* Al4GaP2As3 (Cm): r2SCAN+D3(BJ) (remark: doubtful: it includes the strain energy of another functional's geometry) ΔH_mix relative to Al5P2As3 (Imm2) and Ga5P2As3 (Imm2) -0.381 meV per atom